Simulation summary

second intermediate in the aqueous cleavage of the Si-N bond of Si(CH3)(NH2)2-NHSiH3 (a cluster model of SiCN) by HF with HCl, 3 further explicit waters, etchant at 1 mol/L, its parts already together, associative path; at this point: adduct
functional: B3LYP-D4/C-PCM
Si–N(leaving group) distance: 1.781 angstrom
internuclear separation R(Si–F) of the new bond: 1.733 angstrom
∠(new ligand–central atom–leaving group): 90 degrees

the fourth intermediate in the aqueous cleavage of the Si-N bond of Si(NHSiH3)(NH2)2-NHSiH3 (a cluster model of silicon nitride) by two HF, 3 further explicit waters, etchant at 1 mol/L, its parts already together, associative path; at this point: adduct
functional: B3LYP-D4/C-PCM
Si–N(leaving group) distance: 1.923 angstrom

fifth intermediate in the aqueous cleavage of the Si-N bond of SiF3-NHSiF3 (a cluster model of silicon nitride) by water (helped by H3PO4), 3 further explicit waters, etchant at 1 mol/L, associative path; at this point: adduct
functional: B3LYP-D4/C-PCM
Si–N(leaving group) distance: 2.079 angstrom
internuclear separation R(Si–O) of the new bond: 1.630 angstrom
∠(new ligand–central atom–leaving group): 87 degrees

intermediate in the aqueous cleavage of the Si-N bond of Si(OSi(OH)3)(OH)2-NHSiH3 (a cluster model of nitride with silica on it) by H2F3⁻, 3 further explicit waters, etchant at 1 mol/L, associative path; at this point: adduct
functional: B3LYP-D4/C-PCM
Si–N(leaving group) distance: 1.985 angstrom
internuclear separation R(Si–F) of the new bond: 1.710 angstrom
∠(new ligand–central atom–leaving group): 178 degrees